First-principles data

When the reaction Si-C + H2 → Si-H + H-C of one molecule with one Si-C bond in hydrogenated amorphous silicon carbonitride (SiCN:H) with 21% H (modelled as Si46N32C26H28) (at one 1.91 Å bond picked as typical, with the attacked Si bonded to 2 N and 2 C, and the leaving C to 1 H and 3 Si at angles of 97°, 112° and 127° to the bond, in the product) is calculated with r²SCAN+rVV10 (remark: the glass is a bond-switching model), the d(Si–C) between the attacked and leaving atoms is 2.96 Å, the d(Si–H) between the attacked atom and the attacking atom from the molecule is 1.47 Å, the distance between the molecule's attacking and transferred hydrogen atoms is 1.96 Å and the separation between the departing carbon and the hydrogen being transferred is 1.08 Å.